Computed values

When SnO2 in P3121 is calculated with DFT (PBE), the ΔE relative to P6222 is -70.79 meV atom⁻¹.
When hexagonal GeO₂ is calculated with DFT (r2SCAN) (remark: doubtful: it includes the strain energy of another functional's geometry), the ΔE relative to P6222 is -84.54 meV atom⁻¹.
We ran non-SCC DFTB (tight binding) on alpha-quartz SiO2 in P3121 and found that its ΔE relative to P6222 is -3.51 meV atom⁻¹.
When MoSi₂ in Fm3̄m is calculated with PET-MAD-S 1.6 (machine-learned potential), the ΔE relative to P6222 is 821.5 meV atom⁻¹.